Computed values

Q: What does r2SCAN ΔSCF give for a Hf atom (bonded to 6 O at 2.03 to 2.29 Å; 2.2 Å from the defect's centre; 3.2 Å into the monoclinic HfO2(010) from the electrode's outer plane) at an O vacancy (4.3 Å into the monoclinic HfO2(010) from the electrode's outer plane) in a stack of monoclinic HfO2(010) between Mo(110) electrodes with 5.6 more O per nm² (remark: atoms' shifts narrowly missed their lab check; one small model of the interface; a lower structure may be missing; the shift's zero is unsure by a few tenths of an eV; the frozen core made Hf's shifts 21% too large in test molecules)?
A: The hafnium 4f core-electron binding energy relative to its average between 3 and 5.5 Å from the metal in defect-free monoclinic HfO2(010) is -0.56 eV.